DFT results

lanthanum manganese germanide (LaMn2Ge2) (I4/mmm, #139) by r²SCAN => gravimetric N2 uptake in the first step 3.6 %